## m-HfO2, complex of Lu substituting for Hf and Nb substituting for Hf (Lu_Hf–Nb_Hf), charge -1, spin 1/2, about C1 symmetry, nucleus: Hf with 7 O at 2.01 to 2.27 Å, 3.4 Å from the atom with the most spin
hybrid DFT (HSE06) results
remark: hardly checked against measurements for such a metal; the isotropic part lacks core polarization
isotropic hyperfine coupling constant of ¹⁷⁷Hf: 6.13 MHz
¹⁷⁷Hf dipolar HFC A_dip (A∥ = A_iso + 2A_dip): 0.52 MHz

## ordered Hf0.5Zr0.5O2 (Pc), complex of F substituting for O and F substituting for O (F_O–F_O), polar orthorhombic phase, Hf and Zr in alternate (001) planes, charge -1, spin 1/2, on the O site with 1 Hf and 2 Zr at a mean 2.11 Å and the O site with 1 Hf and 2 Zr at a mean 2.11 Å, about C1 symmetry, nucleus: Hf with 7 O at 2.04 to 2.26 Å, 5.79 Å from the atom with the most spin
r2SCAN on HSE06 geometries results
remark: hardly checked against measurements for such a metal; this charge is never the stable one; the isotropic part lacks core polarization
isotropic hyperfine coupling constant of ¹⁷⁷Hf: 18.5 MHz
¹⁷⁷Hf dipolar HFC A_dip (A∥ = A_iso + 2A_dip): 0.48 MHz

## zircon-type HfSiO4, complex of La substituting for Hf and an O vacancy (La_Hf–V_O), charge -2, spin 1/2, about Cs symmetry, nucleus: Hf with 8 O at 2.09 to 2.35 Å, 3.54 Å from the atom with the most spin
DD-PBE0 on HSE06 geometries results
remark: hardly checked against measurements for such a metal; the orbital term is left out, and may be large; the isotropic part lacks core polarization
isotropic hyperfine coupling constant of ¹⁷⁷Hf: 10.4 MHz
¹⁷⁷Hf dipolar HFC A_dip (A∥ = A_iso + 2A_dip): -0.35 MHz

## monoclinic ZrO2 (P21/c), complex of F substituting for O and Hf substituting for Zr (F_O–Hf_Zr), charge 0, spin 1/2, on the O site with 3 Zr at a mean 2.09 Å, about C1 symmetry, nucleus: Hf with 6 O at 2.04 to 2.24 Å and 1 F at 2.12 Å, part of the defect, 4.18 Å from the atom with the most spin
PBEsol on HSE06 geometries results
remark: hardly checked against measurements for such a metal; the isotropic part lacks core polarization
isotropic hyperfine coupling constant of ¹⁷⁷Hf: -0.47 MHz
¹⁷⁷Hf dipolar HFC A_dip (A∥ = A_iso + 2A_dip): -0.09 MHz